r²SCAN run on CuHg₂InS₄ in #82 finished: cell volume per atom = 23.5 Å3/atom